Simulation summary

orthorhombic InGaNSb (Pmn2<sub>1</sub>, orthorhombic), (100) surface, 11.5 Å thick by DFT-r2SCAN -> EA 4.30 eV
tetragonal Co<sub>2</sub>NiAl<sub>5</sub> (I4mm, tetragonal), (100) surface, 9.9 Å thick by SevenNet-0 (machine-learned potential) -> E<sub>surf</sub> 1.10 J m-2
orthorhombic Pd<sub>13</sub>Cu<sub>3</sub> (Amm2, orthorhombic), neutral Cu-site vacancy (next to 1 Cu and 11 Pd), 32 atoms per supercell by DFT-HSE06 -> DOS within ~0.4 eV of E<sub>F</sub> 0.941 states/eV per atom
Pd5Al3 (Pbam), Sn substituting for Pd (next to 6 Al and 7 Pd), 1 in 20 by DFT-PBEsol -> energy of substitution 2.11 eV
Ca3SbBr3 (Pm-3m), neutral Sb-on-Br antisite, 28-atom cell, from the pure elements by PET-OMat-S (machine-learned potential) -> formation energy 3.98 eV
trigonal ZrTaCSn (P-3m1, trigonal), N incorporated on the C sublattice (next to 6 Zr), 1 of 8 replaced by DFT-r2SCAN -> DOS within ~0.4 eV of E<sub>F</sub> 0.387 states/eV per atom
bixbyite gadolinium(III) oxide, P incorporated on the O sublattice, 1 of 24 replaced by SevenNet-0 (machine-learned potential) -> energy of substitution 6.31 eV
tetragonal Sr<sub>2</sub>AuSb (P4/mmm, tetragonal), neutral Sr-site vacancy, 32 atoms per supercell by r2SCAN+SOC -> DOS within ~0.4 eV of E<sub>F</sub> 0.328 states/eV per atom
orthorhombic Sn<sub>2</sub>STe (Pmc2<sub>1</sub>, orthorhombic), (010) surface, 9.2 Å thick by DFT-HSE06 (remark: doubtful: the cells may differ in a second way, such as a distortion that only some of them made, so their differences needn't come from the stated change) -> calculated lowest direct bandgap 1.240 eV
TiNbNi2Si4 (P4mm), Ga substituting for Si (site 2 of 3), 1 in 16 by DFT-PBEsol -> DOS within ~0.4 eV of E<sub>F</sub> 0.644 states/eV per atom
hexagonal ScHfPt<sub>4</sub>In<sub>2</sub> (P-6m2, hexagonal), W incorporated on the Hf sublattice, 1 of 4 replaced by DFT-HSE06 -> energy of substitution 3.80 eV
TiTaSn4 (I4/mcm), neutral Sn interstitial, 24-atom cell, from the pure elements by DFT-r2SCAN -> formation energy 2.08 eV
monoclinic Sb<sub>6</sub>Te<sub>3</sub>Se (Pm, monoclinic) by DFT-PBEsol -> formation energy per atom -0.06 eV atom⁻¹
Ba4ZnCd3O4S4 (Cm) by BLYP (remark: doubtful: it includes the strain energy of another functional's geometry) -> energy relative to the composition-weighted average of BaCdOS and BaZnOS in their P63mc forms 0.790 meV per atom
Ni2AlO4 (I41/amd), Zn substituting for Al, 1 in 4 by r2SCAN+rVV10 -> energy of substitution 4.19 eV
rhombohedral La<sub>2</sub>Pd<sub>6</sub>Al (R-3m, rhombohedral) by DFT-r2SCAN -> volume per atom 19.1 A^3/atom
Cu3As2O8 (P-1) by PBEsol+DMFT (remark: not the ground state) -> highest long-lived on-site d-electron moment in the paramagnetic (PM) phase 0.920 μB, maximum instantaneous local moment of a d shell 0.968 μB
CdZnS2 (Pmc21), (010) surface, 20.6 Å film by DFT-HSE06 -> calculated lowest direct bandgap 2.697 eV
tetragonal CrTaC<sub>2</sub> (P4/mmm, tetragonal) by HISS -> DOS within ~0.2 eV of E<sub>F</sub> 0.107 states/eV per atom, spin polarization around the Fermi energy 4.12 %, largest on-site spin moment 2.573 μB
SrPtAs (I41md), (110) surface, 13.6 Å film by DFT-HSE06 -> DOS within ~0.2 eV of E<sub>F</sub> 0.388 states/eV per atom
La3Pd4Zn4 (C2/m), Ge substituting for Zn, 1 in 12 by DFT-HSE06 -> energy of substitution -0.50 eV
monoclinic MgV<sub>3</sub>O<sub>4</sub>F<sub>4</sub> (Pm, monoclinic), neutral O-site vacancy (site 3 of 4), 24-atom supercell, referenced to the pure elements by DFT-r2SCAN -> formation energy 4.51 eV
chalcopyrite zinc germanium dinitride, (110) surface, 9.6 Å thick by DFT-r2SCAN -> E<sub>surf</sub> 1.94 J m-2
Nb3Te2 (Fmmm) by TM -> DOS within ~0.4 eV of E<sub>F</sub> 0.567 states/eV per atom